According to r²SCAN+rVV10, (Mg, Ta)-codoped w-AlN with Mg on 25% and Ta on 12.5% of cation sites ((0001) film under -2% biaxial strain, one quasirandom Al30Mg12Ta6N48 supercell, lowest of the unconstrained polarization-reversal paths found, 48 f.u. reversed) has a volume per cation site (at the transition state) of 22.63 Å³, a c/a ratio (at the transition state) of 1.667 and a calculated band gap (at the transition state) of 2.03 eV. According to r²SCAN+rVV10, monoclinic P21/c ZrO2 with 6.25% Si substitution on the cation sublattice and 3.12% uncompensated vacancies on the O sublattice (zero stress, one Zr30Si2O62 special quasirandom structure (SQS)) has a density of 5.599 g/cm³ and an effective polar phonon frequency of 352 cm-1.